Computed values

Crystal & Space group & System & Functional & Remark & Result & observed \\
\hline
MnSeF & #156 & - & TM & - & density of states within about 0.4 eV of the Fermi energy 0.334 states/eV per atom; spin polarization ratio near the Fermi energy 98.27 %; maximum site-projected spin moment 3.972 μB & - \\
TiPdNiAl & #216 & neutral Ti_{Ni} defect, 32-site supercell & HSE06 & - & density of states within about 0.4 eV of the Fermi energy 0.422 states/eV per atom; spin polarization ratio near the Fermi energy -7.51 %; net magnetic moment of the simulation cell (spin only) 9.305 μB; maximum site-projected spin moment 1.535 μB & - \\
Y2CuAl3 & #156 & Ni_{Cu} defect, 1/4 substitution & r2SCAN+rVV10 & - & density of states within about 0.4 eV of the Fermi energy 0.519 states/eV per atom & - \\
beta-Cr2N & - & W_{Cr} defect, 1/18 substitution & HSE06 & - & density of states within about 0.4 eV of the Fermi energy 0.648 states/eV per atom & - \\
IrAg2Zn5 & C2/m & Pt substituting for Ir, 1 in 4 & r2SCAN+rVV10 & - & density of states within about 0.4 eV of the Fermi energy 0.275 states/eV per atom & - \\
Ca3Pd2Sn3 & P-1 & neutral Sn vacancy (3-fold site), 32-atom cell & r²SCAN & - & density of states within about 0.4 eV of the Fermi energy 0.389 states/eV per atom & - \\
michenerite (PdBiTe) & - & - & SCAN & - & density of states within about 0.4 eV of the Fermi energy 0.428 states/eV per atom & - \\
PtZn2Al & #194 & Ge_{Al} defect, 1/8 substitution & GAM & - & density of states within about 0.4 eV of the Fermi energy 0.224 states/eV per atom & - \\
CeNi2 & #227 & Pt_{Ni} defect, 1/16 substitution & LDA & - & density of states within about 0.4 eV of the Fermi energy 2.359 states/eV per atom & - \\
TaWCo6 & #25 & - & r²SCAN & - & density of states within about 0.4 eV of the Fermi energy 0.826 states/eV per atom; spin polarization ratio near the Fermi energy -42.64 %; maximum site-projected spin moment 1.297 μB & - \\
Al4Hf2ZrC6 & #160 & neutral V_{C} defect (site 1 of 6), 52-site supercell & mBEEF & - & density of states within about 0.4 eV of the Fermi energy 0.158 states/eV per atom & - \\
V3Co13 & #38 & neutral Vac_{Co} defect (site 6 of 7), 32-site supercell & PBEsol & doubtful & density of states within about 0.4 eV of the Fermi energy 1.299 states/eV per atom; spin polarization ratio near the Fermi energy -26.77 %; net magnetic moment of the simulation cell (spin only) 19.56 μB; maximum site-projected spin moment 1.426 μB & - \\
Ta5BGe3 & P63/mcm & - & r2SCAN+D3(BJ) & - & density of states within about 0.4 eV of the Fermi energy 0.395 states/eV per atom & - \\
NbPt9Ga2 & #123 & Si_{Ga} defect, 1/4 substitution & r²SCAN & - & density of states within about 0.4 eV of the Fermi energy 0.359 states/eV per atom & - \\
Ca3InNSb2 & #71 & Te_{Sb} defect, 1/10 substitution & PBEsol & - & density of states within about 0.4 eV of the Fermi energy 0.126 states/eV per atom & - \\
HfZrTa2Te8 & #164 & - & SG4 & - & density of states within about 0.4 eV of the Fermi energy 0.487 states/eV per atom & - \\
Nb5Ge3 & #69 & - & vdW-DF3-opt1 & - & density of states within about 0.4 eV of the Fermi energy 0.456 states/eV per atom & - \\
ZrPt6Ag & #123 & Zn_{Pt} defect (next to 4 Ag and 8 Pt), x_Zn = 4.17% & PBEsol & - & density of states within about 0.4 eV of the Fermi energy 0.694 states/eV per atom & - \\
Zr3Au2In & #123 & W_{Zr} defect (next to 4 Au, 4 In and 4 Zr), 1/12 substitution & r²SCAN & - & density of states within about 0.4 eV of the Fermi energy 0.831 states/eV per atom & - \\
NbSi4C5 & #119 & neutral V_{C} defect (site 2 of 3), 50-site supercell & SCAN+rVV10 & doubtful: the cells may differ in a second way, such as a distortion that only some of them made, so their differences needn't come from the stated change & density of states within about 0.4 eV of the Fermi energy 0.272 states/eV per atom & - \\
Ta2W2Se7Te & Pm & neutral W vacancy (next to 4 Se and 2 Te), 24-atom cell & r2SCAN+rVV10 & - & density of states within about 0.4 eV of the Fermi energy 0.353 states/eV per atom & - \\
V4AlSe8 & #216 & - & PBEsol & - & density of states within about 0.4 eV of the Fermi energy 0.445 states/eV per atom; spin polarization ratio near the Fermi energy -1.74 %; maximum site-projected spin moment 1.194 μB & - \\
Sc5SiS5 & #12 & Hf_{Sc} defect (site 1 of 3), 1/20 substitution & PBEsol & - & density of states within about 0.4 eV of the Fermi energy 0.232 states/eV per atom & - \\
Sr3PtGa3Ge2 & #157 & - & HSE06 & - & density of states within about 0.4 eV of the Fermi energy 0.329 states/eV per atom & - \\
Pb5SnS5Te & #156 & - & rVV10 & - & density of states within about 0.4 eV of the Fermi energy 0.052 states/eV per atom & - \\
CoPd9Cu2 & #123 & - & r2SCAN+rVV10 & not the ground state & density of states within about 0.4 eV of the Fermi energy 0.902 states/eV per atom; spin polarization ratio near the Fermi energy -19.94 %; maximum site-projected spin moment 2.350 μB & - \\
inverse trirutile Cr2WO6 & #136 & - & AM05 & not the ground state & density of states within about 0.4 eV of the Fermi energy 0.212 states/eV per atom; spin polarization ratio near the Fermi energy 88.83 %; maximum site-projected spin moment 2.680 μB & ordered moment 2.14 μB (for Cr, 4.2 K) \\
TiNb2WAl12 & Cmm2 & neutral C interstitial, 48-atom cell & HSE06 & - & density of states within about 0.4 eV of the Fermi energy 0.143 states/eV per atom & - \\
TiTaCr4 & #216 & Nb_{Ti} defect, 1/4 substitution & r2SCAN+rVV10 & - & density of states within about 0.4 eV of the Fermi energy 0.738 states/eV per atom & - \\
Al8C3N4 & #166 & Mn_{Al} defect (next to 1 C and 3 N), 1/24 substitution & HSE06 & - & density of states within about 0.4 eV of the Fermi energy 0.069 states/eV per atom; spin polarization ratio near the Fermi energy 33.52 %; maximum site-projected spin moment 3.657 μB & - \\
Ca3RhZn3 & #2 & Al_{Zn} defect (3-fold site), 1/12 substitution & PBEsol & - & density of states within about 0.4 eV of the Fermi energy 0.616 states/eV per atom & - \\
Sr7Au3 & #186 & Ba_{Sr} defect (site 1 of 3), x_Ba = 3.57% & r²SCAN & - & density of states within about 0.4 eV of the Fermi energy 0.792 states/eV per atom & - \\